[DFT (PBEsol)] amorphous Ti45Si30O25, melt-quenched (remark: a learned potential made the glass): gravimetric density = 4.24 g/cm³